The (13-1) surface of AsGaGe4Ta3 (C2) was studied in DFT-r2SCAN, where its surface energy per unit area equals 1.43 J/m2.

Within DFT-r2SCAN, a neutral oxygen monovacancy in barium digermanate (BaGe2O5) (Cmce) (O-rich) is found to have a formation energy E_f of 3.15 eV.

Within DFT-r2SCAN, TaSi2N4 (P63/mmc) (no spin) is found to have a crystal density of 6.45 g/cm3, an E_coh of 6.38 eV atom⁻¹ and a D(EF) of 0.308 per eV per atom.

Ag3O12Ta4 (Im-3) was studied in DFT-r2SCAN, where its enthalpy of formation equals -2.32 eV atom⁻¹.

GaV3O9 (P63/m) was studied in DFT-r2SCAN, where its V/N equals 18.1 Å³ per atom.

Within DFT-r2SCAN, Au3Sb4ScSm2 (I-42d) is found to have a modulus of rigidity of 36 GPa and an elastic modulus of 96 GPa.

Within DFT-r2SCAN, BiC6Hf2InZr5 (P3m1) is found to have a formation energy with respect to competing phases of 46 meV atom⁻¹ and a D(EF) of 0.28 per eV per atom.

selenium dioxide (SeO2) (P21/c) was studied in vdW-DF-cx, where its net magnetization equals 0.00 μB/atom.